{"compound": "trigonal AgCoScF6", "space_group": "P-31c, No. 163", "method": "HSE06", "largest sphere-integrated Co moment magnitude [Bohr magnetons]": 2.66}